Computed values

Crystal & Symmetry & System & Functional & Remark & Result \\
\hline
gaseous ScCp2(NEtMe) & - & - & PBE0-D3(BJ) & - & shortest centre–ligand Sc–C bond length 2.474 Å; longest Sc–C distance from central atom to ligand 2.507 Å; Sc-L bond length (L bound through N) 2.041 Å; intrinsic atomic orbital charge on the central Sc 1.30 e; Bader partial charge on the Sc centre 1.86 e \\
clean (0001) surface of ruthenium & - & reaction [C6H17NSi2]H* + Ru(EtCp)2 → [C6H17NSi2]Ru(EtCp)* + EtCpH (Ru(EtCp)2 = bis(ethylcyclopentadienyl)ruthenium) at a full inhibitor layer of hexamethyldisilazane (bound by SiMe3(NHSiMe3) → Si2C6H18N* + ½ H2; 1.9 per nm²), lateral cell area 1.57 nm², under 10 Pa of gas & transition-state theory on optB88-vdW//r2SCAN+rVV10 & not checked against measurements; with estimated vibrations & log10 k$_{fwd}$ (k$_{fwd}$ in s⁻¹, adsorbed reactant) at 250 °C -11.7 \\
Ca–Ta pair (neutral atoms, isolated) & - & lowest electronic state found, relative to the separated-atom limit & scalar-relativistic PBE0 & not checked against measurements; lacks spin-orbit coupling, which matters here & V(r = 1.6 Å) 10.74 eV; V(r = 1.8 Å) 4.367 eV; V(r = 2 Å) 1.707 eV; V(r = 2.2 Å) 0.417 eV; V(r = 2.4 Å) -0.230 eV \\
an isolated pair of neutral P and Sc atoms & - & lowest electronic state found, relative to the separate atoms & scalar-relativistic r2SCAN & not checked against measurements & V(r = 0.45 Å) 962.4 eV; V(r = 0.5 Å) 719.7 eV; V(r = 0.6 Å) 435.0 eV; V(r = 0.7 Å) 284.2 eV; V(r = 0.8 Å) 187.6 eV; V(r = 0.9 Å) 119.5 eV \\
non-crystalline SiO$_{2}$ with 4.1 surface OH groups per square nanometer & - & bis(cyclopentadienyl)dimethylhafnium adsorbed, slab cell with a surface area of 1.45 nm² & transition-state theory on HSE06-D3(BJ)//r2SCAN+rVV10 & not checked against measurements; one patch of a glass that a learned potential made; the slab has a lower form & activation energy of non-dissociative desorption at 250 °C (Arrhenius) 1.23 eV; lg(k$_{des}$/s⁻¹), molecular desorption, T = 150 °C 3.4; lg(k$_{des}$/s⁻¹), molecular desorption, T = 250 °C 6.3; lg(k$_{des}$/s⁻¹), molecular desorption, T = 350 °C 8.2; lg(k$_{des}$/s⁻¹), molecular desorption, T = 450 °C 9.5 \\
V_O filled by one H in amorphous In-Zn-O, In:Zn = 1:1 & - & - & HSE06 (relaxed in HSE06) & a learned potential made the glass; not checked against measurements; the RPA puts such levels lower in energy; leaves out sites that trap nothing; some of its traps are shallow in r2SCAN, and may ionise in a larger cell & standard deviation of the (+1/-1) charge transition level over sites 0.36 eV; spread (1σ) of the +1/-1 defect transition level over sites, once any downhill hop has occurred in each charge state 0.25 eV \\
gaseous MgI(NH2)⁻ & - & doublet, anion of: amidoiodomagnesium & ωB97X-D3(BJ) & - & Mg–I distance 2.704 Å; Mg–N distance 1.944 Å; bond angle ∠(I–Mg–N) 114 ° \\
hydroxylated monoclinic ZrO2(-111), with 4.5 bridging OH per nm² & - & C atom (in C5HF6O2; bonded to O and 2 C; one of 2 alike) of reacted hexafluoroacetylacetone (enol) (split into C5HF6O2 (on Zr) and H (on O)), coverage 0.75 per nm² & HSE06 ΔSCF on r2SCAN+rVV10 geometries & its lab check passed, but had no case like this; other products may be lower; less sure, as electrons probably drifted into a level that the hole pulls down & C 1s BE (vs. E$_{vac}$ of the adsorbate-free surface, one-point calibration to experiment) 293.03 eV \\
bare Cu(111) versus amorphous SiO2 with 4.1 OH per nm² & - & initial uptake of methoxo(methyl)bis(methylcyclopentadienyl)hafnium after the inhibitor acetic acid (100 Pa; a full layer wherever it stays), precursor at 10 Pa & transition-state theory on optB88-vdW//r2SCAN+rVV10 (no better than guessing on published processes) & r2SCAN+rVV10 missed its lab check on sticking probabilities; first steps on ideal surfaces, not a film's selectivity; one patch of a glass that a learned potential made; the limits are for a further step that takes 1 s or no time; the reference surface relaxed to a lower form; the slab has a lower form; this approach missed its lab check on selectivity; uptake on Cu(111) is rough; uptake on SiO2 may be too low & minimum log10 ratio of the uptake rate on Cu(111) to that on SiO$_{2}$ at 150 °C -15.7; upper limit of log10(R_Cu(111)/R_SiO$_{2}$) for uptake at 150 °C -13.4 \\
MgO(100) (clean surface) & - & etch step *MgF + HF(g) → *MgF-F + H (on 1 O) (HF splitting its H-F bond; once the site has reacted with 1 HF), 1.41 nm² slab model & r2SCAN+rVV10 & the saddle may be that of another motion & ZPE(TS) − ZPE(adsorbed reactant) -0.01 eV; transition-state ZPVE relative to that of the separated reactants 0.08 eV \\
gas-phase reaction Si(CH3)3(NHSi(CH3)3) + cyclo[NHSiH2NHSiH2] → Si(CH3)3(NHSiH2NHSiH2NHSi(CH3)3) & - & second reactant: a molecular model of a silazane ring of two Si; surface modeled: silicon nitride & transition-state theory with Eckart tunneling on PW6B95-D3(BJ)//ωB97X-D3(BJ) & not checked against measurements; a structure keeps a stray imaginary mode & base-10 logarithm of the limiting high-pressure rate constant k$_{∞}$ in cm³ molecule⁻¹ s⁻¹ at 100 °C -27.7; base-10 logarithm of the limiting high-pressure rate constant k$_{∞}$ in cm³ molecule⁻¹ s⁻¹ at 200 °C -25.6; base-10 logarithm of the limiting high-pressure rate constant k$_{∞}$ in cm³ molecule⁻¹ s⁻¹ at 300 °C -24.2; base-10 logarithm of the limiting high-pressure rate constant k$_{∞}$ in cm³ molecule⁻¹ s⁻¹ at 400 °C -23.1 \\
non-crystalline HfO$_{2}$ with 6.7 surface OH groups per square nanometer & - & reaction [C6H6N]* + HfI4 → I* + [C6H6N]HfI3 at a full inhibitor layer of aniline (bound by aniline + OH* → C6H6N* + H2O; 4.2 per nm²), lateral cell area 1.19 nm², under 10 Pa of gas & transition-state theory on r2SCAN+rVV10 & not checked against measurements; from a constrained structure, not a true saddle; one patch of a glass that a learned potential made; with estimated vibrations & activation energy for reaction out of the adsorbed state from the Arrhenius equation at 250 °C 1.31 eV; log10 of the prefactor of the reaction from the adsorbed state in s⁻¹ at 250 °C 12.0; log10 k$_{fwd}$ (k$_{fwd}$ in s⁻¹, adsorbed reactant) at 250 °C -0.6; log10 k$_{r}$ (reverse reaction, k$_{r}$ in s⁻¹) at 250 °C 0.5; log10 of the reactive sticking probability at 250 °C -13.8 \\
amorphous In-Ga-Zn oxide (In:Ga:Zn = 2:1:1) & - & O atom (neighbours Zn at 1.87 Å (which has 4 O), In at 2.16 Å (6 O), In at 2.25 Å (5 O), In at 2.26 Å (5 O); 2.75 Å from the defect) at an O vacancy (charge +2; the missing O was bonded to 3 In and 1 Zn; nearest metals In at 2.2 Å, In at 2.2 Å, In at 2.4 Å, Zn at 2.9 Å and In at 3.6 Å) & LAK on r2SCAN geometries & such values missed their lab check; a learned potential made the glass; includes a lasting rearrangement of the glass & ¹⁷O quadrupolar coupling constant C_Q 0.49 MHz; quadrupolar asymmetry parameter η$_{Q}$ 0.65 \\
NbCl$_{5}$ adsorbed on the bare (111) facet of Ir & - & 0.98 intact molecules per nm² & r2SCAN+rVV10 & - & Bader charge on the adsorbate (net, positive for electron loss) -0.33 e; work function change upon adsorption 0.13 eV \\
*Al(C$_{2}$H$_{5}$)$_{2}$I → *Al(C$_{2}$H$_{5}$)$_{2}$ + *I on Al$_{3}$Ta(110) (Al-terminated) & - & - & optB88-vdW//rev-vdW-DF2 & this method puts whole depositions too far uphill & ΔE$_{r}$ (each adsorbed species calculated separately) 0.28 eV \\
alpha-Al2O3 & R-3c & interstitial C, charge 0, C1 symmetry, atom: the defect's C, with 1 O and 2 Al as neighbours & r2SCAN meta-GGA & - & on-site IFC along the stiffest principal axis (rest of the lattice fixed) 49.1 eV/Å²; on-site IFC (intermediate axis, other atoms fixed) 32.6 eV/Å²; on-site IFC (softest axis, other atoms fixed) 13.0 eV/Å² \\
P42/nmc-phase ZrO$_{2}$ with 6.25% Ge cation substitution and uncompensated vacancies on 1.56% of the O sites & - & no applied stress, one SQS realization with cell contents Zr$_{30}$Ge$_{2}$O$_{63}$ & r2SCAN+rVV10 & not checked against measurements & average ion-clamped dielectric constant ε$_{∞}$ 5.12 \\
4H-SiC & P63mc & vacancy of Si, 4H polytype, charge -1, spin 3/2, on the hexagonal site of Si, about C3v symmetry, nucleus: C with 4 Si at 1.88 to 1.91 Å, 2.96 Å from the atom with the most spin, mean of 6 alike & HSE06 hybrid DFT & - & principal ¹³C hyperfine coupling constant of smallest magnitude 2.87 MHz; A(¹³C) principal value (second largest in magnitude) 2.94 MHz; ¹³C hyperfine tensor eigenvalue with the largest absolute value 6.99 MHz; core-polarization contribution to the ¹³C isotropic hyperfine coupling constant -1.34 MHz \\
C2/m β-Ga$_{2}$O$_{3}$ as a free-standing (010) film of 10 cation layers & - & 2 adsorbed H$_{2}$O per face per 69 Å² surface unit cell, indices based on a 12.2 × 3.0 × 5.8 Å unit cell & r2SCAN on r2SCAN+rVV10 geometries & not checked against measurements; sensitive to the arrangement of H & magnitude of the vacuum-level offset between the two faces 0.00 eV \\
dimerized Ge(100)-(2×1) slab with one Ge–OH and one Ge–H bond per dimer (all Ge–OH on the same side of the row) & - & band of the Ge-O stretch of OH bonded to Ge and Hf (one mode per cell) at the reacting site after the step O-H* + HfCl4 → O-HfCl3* + HCl, A$_{cell}$ = 1.3 nm² & r2SCAN+rVV10 & not checked against measurements; this method's intensities are noisy on Si and Ge, and weak ones by twofold or more; the product may have lower forms & integrated IR absorption intensity per cell, polarised along the surface normal 16 km/mol \\
Ni single atom + V_Se(top) + V_Se(bottom), same column, in free-standing 1H-MoSe$_{2}$ monolayer & - & - & r2SCAN+rVV10 & not checked against measurements; the top is a crossing of two electronic states & penetration barrier through the sheet from the landing site 1.36 eV \\
O vacancy near the amorphous Al$_{2}$O$_{3}$/amorphous InGaZn$_{4}$O$_{7}$ interface & - & z = 5.0 Å into a-InGaZn$_{4}$O$_{7}$ (z = 0 at interface 2), bonding neighbors: 1 Ga, 3 In, 1 Zn & HSE06 hybrid DFT & one site in one model; not converged with the cell's size; a lower structure may be missing; this method missed its lab check & U_eff = E(q+1) + E(q−1) − 2E(q) at q = +1 -0.19 eV \\
metathesis reaction NbI$_{5}$ + Si$_{2}$H$_{6}$ → NbHI$_{4}$ + SiH$_{3}$SiH$_{2}$I in the gas phase & - & - & PBE0-D3(BJ)//ωB97X-D3(BJ) & not checked against measurements & activation enthalpy at 298 K relative to the separated reactants on the singlet surface 39.8 kJ/mol \\
Si substituting for Co at the coincidence interface of B20 CoSi(001) with two sheets of graphene & - & one antisite atom per 0.77 nm², matched at 4:15 surface cells, rotated by 15°, graphene strained by 0.8% and -3% & RPBE+D4 & the same calculation in r2SCAN missed its lab check; an idealized interface, with no sites tried inside the graphene; the interface was relaxed in a higher electronic state; the host has moments that may be an artifact & negative of the Rice–Wang embrittling potency for an antisite atom on the CoSi fracture surface -0.20 eV \\
pristine copper (111) substrate & - & intact adsorbed 1,2,4-triazole, surface concentration Γ = 1.14 nm⁻² & r2SCAN on r2SCAN+rVV10 geometries & - & WF after adsorption 4.22 eV \\
gaseous Mo(CO)4(N2)⁺ & - & doublet, cation of: tetracarbonyl(dinitrogen)molybdenum & ωB97X-D3(BJ) & - & Mo partial atomic charge (Hirshfeld) 0.50 e; minimum Hirshfeld charge on a single CO ligand 0.06 e; most positive stockholder (Hirshfeld) charge on a single carbon monoxide ligand 0.09 e; Hirshfeld charge on the dinitrogen ligand 0.17 e; integrated spin density on the Mo atom (Hirshfeld partitioning) 0.73; minimum Hirshfeld spin population of an individual coordinated CO 0.03 \\
monoclinic indium gallium zinc oxide & P2/m, no. 10 & oxygen-site nitrogen, ordered cation arrangement, O site bonded to 2 Ga and 2 Zn at 2.03 Å on average, net magnetization 1 μB (q = 0), 0 μB (q = -1) & HISS & such barriers missed their lab check, and real ones can be far lower & E$_{b}$,n (classical, CC diagram, q = 0 before capture) 0.00 eV; Marcus electron-capture barrier, q = 0 0.00 eV; classical activation energy for hole capture at charge -1, from the CC diagram 0.89 eV; E$_{b}$ (Marcus), hole capture, q = -1 0.43 eV \\
clean (110) surface of tungsten & - & bis(ethylbenzene)molybdenum adsorbed on a full inhibitor layer of trimethoxy(propyl)silane (bound by Si(nPr)(OMe)3 → SiC5H13O2* + CH2O* + ½ H2; 2.0 per nm²), less one molecule per cell,, slab cell with a surface area of 1.48 nm² & transition-state theory on optB88-vdW//r2SCAN+rVV10 & not checked against measurements; the reference layer relaxed to a lower form; with estimated vibrations & activation energy of non-dissociative desorption at 250 °C (Arrhenius) 1.31 eV; lg(k$_{des}$/s⁻¹), molecular desorption, T = 150 °C 4.3; lg(k$_{des}$/s⁻¹), molecular desorption, T = 250 °C 7.3; lg(k$_{des}$/s⁻¹), molecular desorption, T = 350 °C 9.3 \\
parallel InSe bilayer along the AbbA BccB → AbbA CaaC sliding path & - & P$_{⊥}$ = 4 GPa, sites bottom → top, anions uppercase & HSE06-D3(BJ) on r2SCAN+rVV10 geometries & not checked against measurements & shift in the vacuum electrostatic potential step, Δ(V$_{above}$ − V$_{below}$) 3.1 mV; 2D ferroelectric polarization (half the magnitude of the out-of-plane dipole change per area on switching) 0.014 pC/m \\
CHCNH$_{2}$ on Ni/Si-terminated NiSi(111) & - & - & rev-vdW-DF2 & - & adsorption-induced change in zero-point energy 0.12 eV; Bader charge on the adsorbate (net) -1.39 e; adsorption-induced work function shift Δφ for a surface area of 1.16 nm² per adsorbate -1.17 eV; highest harmonic vibrational frequency of the adsorbate 3526 cm-1 \\
rutile-phase TiO$_{2}$ with 4 substitutional Si on the Ti sublattice per 8-formula-unit supercell & - & single SQS, zero stress, space group Cm, ideal rutile axes with a ≤ b & DFT-LDA & the same calculation in PBEsol on the r2SCAN+rVV10 structure missed its lab check & ε$_{∞}$ along a 5.29; high-frequency relative permittivity ε$_{∞}$ in the b direction 5.29; ε^∞_cc 6.17 \\
As–Tl pair (neutral atoms, isolated) & - & lowest electronic state found, relative to the separated-atom limit & scalar-relativistic PBE0 & not checked against measurements; lacks spin-orbit coupling, which matters here & V(r = 1.8 Å) 5.105 eV; V(r = 2 Å) 1.306 eV; V(r = 2.2 Å) -0.564 eV; V(r = 2.4 Å) -1.297 eV \\